First-principles data

When Ba5Ru2O10 in P63/mmc is calculated with r2SCAN, the percent change of axes for 1 percent of volume (a) is 0.45 and the percent change of axes for 1 percent of volume (c) is 0.10. When SrTaO₃ in P4/mbm is calculated with r2SCAN, the percent change of axes for 1 percent of volume (a) is 0.37 and the percent change of axes for 1 percent of volume (c) is 0.25.